DFT results

Crystal	Symmetry	Functional	Volume [Å³ per atom]
rhombohedral F₄₈Mo₈ScY₇	R3̄	r²SCAN+U	17.2